DFT results

Within PET-OMat-S (machine-learned potential), the (110) Ga3Co2V surface [P4/mmm] (3.9 Å slab) is found to have a surface energy of 1.44 J/m².

the (10-10) SnZr2 surface [P63/mmc] (8.7 Å slab) was studied in MS-B86bl (remark: doubtful: it includes the strain energy of another functional's geometry), where its surface energy equals 1.71 J/m².